First-principles data

We ran r2SCAN with semicore states on a Zn atom (bonded to 5 O at 1.88 to 2.45 Å) in amorphous multicomponent oxide with In, Ga and Zn cations in a mole ratio of 3:1:2 (no defects, quench #4) (remark: such values missed their lab check; a learned potential made the glass) and found that its QCC C_Q for Zn-67 is -22.4 MHz. When an O atom (neighbours Zn at 1.93 Å (which has 4 O), Zn at 1.94 Å (4 O), In at 2.01 Å (5 O), Zn at 2.16 Å (5 O)) in amorphous In-Ga-Zn oxide (In:Ga:Zn = 4:1:1) (defect-free, quenched sample 1) is calculated with r2SCAN ΔSCF (remark: not checked against measurements; a learned potential made the glass), the O 1s BE shift vs. mean O BE of the defect-free film is 0.02 eV. We ran one-shot HSE06 on r2SCAN+rVV10 orbitals and geometries on an unsupported 4-cation-layer HfO2 (001) slab cleaved from the monoclinic P21/c phase (H2O adsorbed on both faces, 2 per 26 Å² on each) (remark: not checked against measurements; sensitive to the arrangement of H) and found that its ionisation potential shift relative to the clean slab (measured from the bulk valence band maximum, averaged over the two faces) is -1.52 eV. We ran r2SCAN+rVV10 on a parallel-plate capacitor of wurtzite-type Al0.67Sc0.33N(0001) with both Pt(111) plates grounded (8 cation planes thick, ordered alloy with zigzag chains of the rarer cation, fcc Pt strained to fit the film, abrupt single-domain model, with Si in place of all the outermost cations at its top interface, polarized away from the top interface) (remark: not checked against measurements) and found that its top-interface n-type SBH change from its stoichiometric value is -0.12 eV. We ran vdW-DF2 on Si2Cl6 adsorbate on the clean (111) surface of rhodium (coverage 1.01 per nm², reacted: split into 2 × SiCl2 (on Rh) and 2 × Cl (on Rh), 1 Si-Si and 2 Si-Cl bonds opened) (remark: the same calculation in r2SCAN+rVV10 missed its lab check; other products may be lower) and found that its reactive adsorption energy relative to the gas-phase molecule (negative = exothermic) is -3.22 eV. We ran HSE06 (partly with r2SCAN force constants) + T-matrix and Boltzmann transport on Se on C's site in 4H-SiC (P63mc) (4H polytype, hexagonal (h) C site, neutral, 1e20 defects/cm³) (remark: the same calculation in r2SCAN missed its lab check; from a small supercell, whose images affect the defect strongly) and found that its mean defect-induced phonon scattering rate at 2 THz is 0.65 ns⁻¹, its mean defect-induced phonon scattering rate at 3 THz is 4.9 ns⁻¹, its mean defect-induced phonon scattering rate at 4 THz is 34 ns⁻¹, its mean defect-induced phonon scattering rate at 6 THz is 280 ns⁻¹, its mean defect-induced phonon scattering rate at 8 THz is 120 ns⁻¹ and its mean defect-induced phonon scattering rate at 12 THz is 120 ns⁻¹. We ran transition-state theory on ωB97M-V//r2SCAN+rVV10 on the reaction AsH3(g) + H* → AsH2* + H2(g) (exchange with a surface group; the molecule's H atom bonds to the surface group's H atom, and the rest of the molecule stays on the surface) at a surface P atom on H-covered GaP(001)-2×2 (one H on each dimer, 1.18 nm² cell) (remark: not checked against measurements) and found that its common logarithm of the barrier-crossing frequency per free site, in s⁻¹, from the gas at 1 Torr and 400 °C is -9.6, its common logarithm of the barrier-crossing frequency per free site, in s⁻¹, from the gas at 1 Torr and 550 °C is -7.3, its common logarithm of the barrier-crossing frequency per free site, in s⁻¹, from the gas at 1 Torr and 700 °C is -5.8, its log₁₀ of the first-order rate constant for reaction from the adsorbed state, in s⁻¹, at 400 °C is -2.2, its log₁₀ of the first-order rate constant for reaction from the adsorbed state, in s⁻¹, at 550 °C is 0.3 and its log₁₀ of the first-order rate constant for reaction from the adsorbed state, in s⁻¹, at 700 °C is 2.1. When vacancy-mediated Na diffusion in Al2Cu (I4/mcm, No. 140) (Al-site substitutional–vacancy pair, vacancy also on the Al site) is calculated with optB86b-vdW on r2SCAN geometries (remark: not checked against measurements; an upper bound; activation energies built on it missed their lab check), the in-plane migration barrier, (110) plane is 1.36 eV, the upper bound on the 3D migration barrier is 1.59 eV and the highest saddle-point energy for solute jumps, relative to the most stable solute–vacancy pair is 0.95 eV. When a C atom (in C4H13N2Si; bonded to 3 H and N; one of 4 alike) of the adsorbed product of the step O-H* + SiH(NMe2)3 → O-SiH(NMe2)2* + HNMe2 on hydroxylated (0001) surface of α-Al2O3 with a bridging OH density of 15.3 nm⁻² (adsorption density 0.73 nm⁻²) is calculated with PBEsol ΔSCF on r2SCAN+rVV10 geometries (remark: not checked against measurements; the product may have lower forms), the C 1s core-level shift relative to C bonded to 3 H and N in gas-phase SiH(NMe2)3 is -0.84 eV. When a neutral Y atom interacting with a neutral Sn atom in vacuum (lowest-energy electronic solution found, classical scattering integral over the repulsive part of the pair potential, energy as ECM) is calculated with scalar-relativistic LDA (remark: not checked against measurements), the diffusion cross section at 100 eV is 5.33 Å², the diffusion cross section at 300 eV is 3.30 Å², the diffusion cross section at 1000 eV is 1.84 Å² and the diffusion cross section at 3000 eV is 0.977 Å². We ran HSE06-D3(BJ) on r2SCAN+rVV10 geometries on a bilayer of GaSe-type In2SSe (Se-In-In-S from the bottom) on InSe midway between AbbA BaaB and AbbA CbbC stacking (sites lettered from the bottom, anions in capitals, strained to a common lattice) (remark: not checked against measurements; sensitive to the layer spacing, which this method didn't relax) and found that its energy relative to AbbA BaaB stacking is 22.58 meV per unit cell. When cation-codoped polar orthorhombic Hf0.5Zr0.5O2 containing Ca (6.25% of cation sites) and W (6.25% of cation sites) (fully relaxed Hf14Zr14Ca2W2O64 supercell, one special quasi-random structure) is calculated with r2SCAN+rVV10, the V per cation is 33.63 Å³ and the average anion off-centring along the polar direction, relative to the fluorite sites is 0.281 angstrom. When a Ge vacancy defect in zinc-blende Si0.5Ge0.5 (0 charge state in the ordered alloy) is calculated with r2SCAN (remark: such values missed their lab check; metastable, as the same atoms form a lower defect; one k-point can split like atoms by about 0.3 eV), the initial-state contribution to the Ge 2p XPS binding-energy shift from the pristine crystal, averaged over 2 atoms 3.6 Å from the defect centre is 0.23 eV, the initial-state contribution to the Ge 2p XPS binding-energy shift from the pristine crystal, averaged over 2 atoms 3.7 Å from the defect centre is 0.22 eV, the initial-state ΔEB(Ge 2p) w.r.t. perfect crystal (avg. of 4 atoms at r = 3.9 Å from defect center, lower-valued of 2 site types at this r) is -0.14 eV and the initial-state ΔEB(Ge 2p) w.r.t. perfect crystal (avg. of 4 atoms at r = 3.9 Å from defect center, higher-valued of 2 site types at this r) is -0.06 eV. When the reaction Mo((CH3)3CN)2Cl2(g) + CH3CH2OH(g) → Mo(s) + 2 CH3C(CH3)NH(g) + CH3CHO(g) + C2H4(g) + 2 HCl(g) is calculated with optB88-vdW//rev-vdW-DF2 (remark: this method missed its lab check, putting depositions too far uphill), the electronic contribution to the reaction energy is 4.35 eV, the Gibbs free energy of reaction at 200 °C and 1 bar partial pressure of each gas is 0.88 eV, the Gibbs free energy of reaction at 300 °C and 1 bar partial pressure of each gas is 0.25 eV and the Gibbs free energy of reaction at 400 °C and 1 bar partial pressure of each gas is -0.37 eV. When an O atom (bonded to 2 In and 1 Ga; 3.69 Å from the defect) at an O vacancy holding one H (charge +1; as H on metal; the missing O was bonded to 1 Ga and 2 Zn; nearest metals Ga at 1.9 Å, Zn at 2.0 Å, Zn at 2.8 Å, Zn at 3.0 Å and Zn at 3.3 Å) in amorphous In-Ga-Zn oxide (In:Ga:Zn = 2:1:1) is calculated with LAK on r2SCAN geometries (remark: such values missed their lab check; a learned potential made the glass), the nuclear quadrupole coupling constant C_Q of ¹⁷O is 4.44 MHz. When the gas-phase reaction WO2(OiPr)2 → WO2(OH)(OiPr) + propene is calculated with ωB97M-V//PBE0-D3(BJ) (remark: not checked against measurements), the one-step enthalpy of the transition state relative to the reactants at 298 K is 209.2 kJ mol⁻¹, the GTS − G_reactants at 298 K and 1 bar, single step is 205 kJ mol⁻¹, the GTS − G_reactants at 500 K and 1 bar, single step is 203 kJ mol⁻¹ and the GTS − G_reactants at 700 K and 1 bar, single step is 200 kJ mol⁻¹. When a (111)-stacked superlattice of perovskite-structured SrTiO3 and SrZrO3 (alternating layers 2 and 2 cation planes thick, mechanically free) is calculated with LDA (remark: not checked against measurements), the energy measured from the phase-separated perovskites 0.5 SrTiO3 + 0.5 SrZrO3 is 92.6 meV per formula unit. When Li on Zn's site next to a vacancy of O in InGaZnO4 (P2/m) (with its cations ordered, on the O site with 3 In + 1 Zn neighbours at a mean 2.12 Å, net spin 0 μB at charge +1 and 1 μB at charge 0, in a metastable form at charge +1) is calculated with DD-r2SCAN (remark: one charge is never the lowest (negative U)), the mass-weighted displacement ΔQ between charge states +1 and 0 is 4.18 amu^½ Å and the largest atom displacement on changing charge state, +1/0 is 0.18 angstrom. We ran r2SCAN + Landauer transport on the C54 TiSi2(001) / about 10 Å of melt-quenched TiN / C54 TiSi2(001) junction (the lowest in energy of 3 small samples, listed from the bottom up, close-packed rows parallel, with a the shortest axis and c the longest) (remark: this method missed its lab check on sharp joins of pure metals; a learned potential made the glass) and found that its areal resistance is 5.85 fΩ m², its mean electron reflection probability is 75.9 % and its areal Landauer conductance is 0.1298 ×10¹⁵ S/m². When the band of the bend of OH bonded to Si (mixed with the Si-O stretch of OH bonded to Si; motion of the slab's own bonds; the higher in wavenumber of 2 such; one mode per cell) at the reacting site before the step O-H* + SiMe3Cl → O-SiMe2Cl* + CH4 on amorphous SiO2 surface carrying 4.1 × 10¹⁴ OH/cm² (cell area 1.5 nm²) is calculated with PBEsol (remark: not checked against measurements; one small patch, and a learned potential made the glass; less sure, as it couples to atoms that were held), the surface-normal component of the infrared intensity per cell is 76 km/mol. When Co(C5H5)2 in the solid state (molecular crystal, space group P21/c, Z = 2 in the primitive cell, hypothetical structure based on the Fe analogue) is calculated with rev-vdW-DF2 (remark: this method missed its lab check on differences between like compounds; this functional's sublimation energies depend on the pseudopotentials), the sublimation energy at 0 K without ZPE is 83.1 kJ mol⁻¹, the latent heat of sublimation at 298 K is 77.6 kJ mol⁻¹, the static sublimation energy without molecular relaxation is 85.4 kJ mol⁻¹ and the molecular relaxation energy (gas-phase minimum minus isolated molecule at its crystal geometry) is -2.3 kJ mol⁻¹. When C substituting for Si at the coincidence interface of tetragonal MoSi2(110) with β-Si3N4(0001) (0.53 nm² of interface per solute atom, surface cell ratio 3:1, relative rotation 29.9°, residual Si3N4 strain 3.1% / 2.8%) is calculated with RPBE (remark: the same calculation in r2SCAN missed its lab check; an idealized interface, with no sites tried inside the Si3N4; the fracture surfaces are metastable), the Rice-Wang change in work of separation per solute atom, solute on the MoSi2 fracture surface (negative if embrittling) is 0.71 eV. When the gas-phase reaction cyclo[CH2CH2CH2CHCH] → cyclo[CH2CH2CHCHCH] + H is calculated with rev-vdW-DF2//PBE0-D3(BJ) (remark: not checked against measurements), the ΔH_rxn at 298 K is 339.4 kJ mol⁻¹. We ran PBEsol on polar orthorhombic (Pca21) ZrO2 with Y on 6.25% of the cation sites and Nb on 6.25% of the cation sites (clamped to the polar phase's (001) plane at -2% biaxial strain, in its own lowest orientation, one quasi-random Zr28Y2Nb2O64 cell) (remark: not checked against measurements) and found that its energy relative to the polar orthorhombic Pca2_1 film is -21.5 meV per formula unit.